Calculated properties

- RuH2(PF3)2 adsorbed on Ru(0001): rev-vdW-DF2 (remark: a ligand is bound by another atom than usual) longest Ru-H bond length within the adsorbate 1.85 Å